With DFT (r2SCAN), we obtain for low-temperature monoclinic BiPO₄ an energy gain upon hole self-trapping of 0.67 eV and a self-trapped hole level depth of 2.01 eV.